Calculated properties

gaseous Mo(C6H6), name: (benzene)molybdenum | binary-encounter-Bethe (BEB) theory on G0W0 levels//ωB97X-D3(BJ) (remark: not checked against measurements) | total electron-impact ionization cross section at 50 eV 24.3 Å² | total electron-impact ionization cross section at 70 eV 24.7 Å² | total electron-impact ionization cross section at 100 eV 23.4 Å² | total electron-impact ionization cross section at 200 eV 18.0 Å² | total electron-impact ionization cross section at 500 eV 10.3 Å² | total electron-impact ionization cross section at 1000 eV 6.20 Å²
tantalum aluminum carbide (Ta₂AlC) (P6₃/mmc, no. 194), molybdenum replacing tantalum | r2SCAN | magnetic moment of Mo 0 μB | relaxation volume -1.9 Å³ | shortest Mo-C distance 2.16 Å
freestanding (111)-oriented film of cubic ZrO₂ (P4̄3m, 5 cation layers thick), ε = -4.5% (in-plane biaxial), bare faces, constrained to its symmetry | one-shot HSE06 on r2SCAN+rVV10 orbitals and geometries (remark: not checked against measurements; keeps its phase only while its symmetry is held) | surface energy (mean of both faces, relative to the equally strained crystal) 0.69 J/m2 | energy relative to the bulk monoclinic (P21/c) phase without strain 400.4 meV per cation
F-43m ZnTe containing 5.6×10²⁰ cm⁻³ of Sb_Te defects (3.12% of Te sites), periodic impurity array (q = 0), undoped r2SCAN+rVV10 latt. params., w/o SOC | LAK on r2SCAN geometries (remark: the same calculation in HSE06 missed its lab check) | rise of the absorption edge (undoped host with as many holes in rigid bands) 0.291 eV | optical effective mass (undoped host with as many holes in rigid bands) 0.528 m_e | unscreened plasma energy (undoped host with as many holes in rigid bands) 1.21 eV
N adsorbate on a stepped Ir(211) slab, N coverage 5.5 atoms/nm² (4 per cell), most weakly bound adatom at its most stable site, the rest staying adsorbed | rev-vdW-DF2 (remark: metastable, as a structure with two adatoms bonded lies lower) | largest displacement of a host atom (in the cell, from all its N atoms together) 0.26 Å | strain energy of the host lattice (in the cell, from all its N atoms together) 1.54 eV
hafnium carbide (HfC) (Fm3̄m, no. 225), gallium diffusion by exchange with a vacancy, substitutional on the C site, paired with V_C | optB86b-vdW on r2SCAN geometries (remark: not checked against measurements) | solute-vacancy binding energy (positive if they attract) 0.06 eV
4H-SiC (P63mc), B on Si's site next to Sc on Si's site, 4H polytype, charge 0, on the Si site with 4 C at 1.88 to 1.89 Å, atom: B with 4 C at 1.61 to 1.84 Å, part of the defect | PBEsol ΔSCF on r2SCAN geometries (remark: such values missed their lab check, which had only other elements) | core-level B 1s binding-energy shift (relative to B on Si's site at charge -1) 0.69 eV
α-cristobalite SiO2(101) with 4.9 single silanols per nm², C atom (in a molecule with no bond to the surface; bonded to 3 H and N) of intact adsorbed HNEtMe, coverage 0.61 per nm² | r2SCAN ΔSCF on r2SCAN+rVV10 geometries (remark: not checked against measurements; at best metastable, as a reacted form is lower) | core-level C 1s binding-energy shift (relative to C bonded to 3 H and N in gaseous HNEtMe) 0.37 eV | initial-state part of the C 1s shift (relative to C bonded to 3 H and N in gaseous HNEtMe) 1.02 eV | final-state (screening) part of the C 1s shift (relative to C bonded to 3 H and N in gaseous HNEtMe) -0.65 eV
N vacancy near the interface of SiO₂ on polar GaN surfaces, interface 2: N-polar GaN(0001̄) against SiO₂, site 3.2 Å into GaN with 4 Ga neighbours | HSE06 (remark: one site in one model) | net spin moment (charge state 0) 1 μB | shortest distance across the vacancy, Ga-Ga (charge state 0) 2.97 Å | largest Hirshfeld spin of one atom, on Ga (charge state 0) 0.27 μB
transition state of the gas-phase ligand exchange Pt(acac)2 + SiH(CH3)3 → PtH(acac) + Si(CH3)3(OC(CH3)(CHC(CH3)(O))), singlet path, step 2 of 2; acac: acetylacetonate | ωB97X-D3(BJ) | magnitude of the imaginary frequency 92 cm-1 | Pt-Si distance (additional bond between the two reactants) 2.66 Å | Pt-Si Mayer bond order (additional bond between the two reactants) 0.46 | total Hirshfeld charge on the first reactant's atoms 0.05 e
hydroxylated (001) surface of anatase TiO₂ with 4.7 terminal OH groups per nm², C atom (in C4H11O3Ti; bonded to 3 H and C; one of 2 alike) of the adsorbed product of the step O-Ti(OEt)3* + H2O → O-Ti(OH)(OEt)2* + EtOH (earlier: Ti(OEt)4 monomer binds at O-H and loses OEt as EtOH), θ = 0.78 nm⁻² | r2SCAN on r2SCAN+rVV10 geometries (remark: the real surface's full reconstruction is left out; the product may have lower forms) | Bader charge of C (ground state) 0.12 e | Bader charge of C (with the core hole, counting its charge) -1.07 e | adsorbate's gain of Bader electrons with the core hole (which overstates the charge transfer) 0.12 | range of the initial-state C 1s shifts over the like atoms (highest less lowest) 0.20 eV
amorphous In-Ga oxide (In:Ga = 1:1), O atom (of a hydroxyl; neighbours Ga at 1.92 Å (which has 4 O), Ga at 1.98 Å (4 O); H at 0.977 Å; 0.98 Å from the defect) at interstitial H (charge +1; as a hydroxyl; nearest metals Ga at 2.4 Å, Ga at 2.5 Å, Ga at 2.5 Å, Ga at 2.6 Å and In at 3.2 Å) | HSE06 ΔSCF on r2SCAN geometries (remark: a learned potential made the glass; without the cell's charged background, about 0.2 eV higher per unit of positive charge) | core-level O 1s binding-energy shift (relative to its element's mean in the defect-free film) 1.87 eV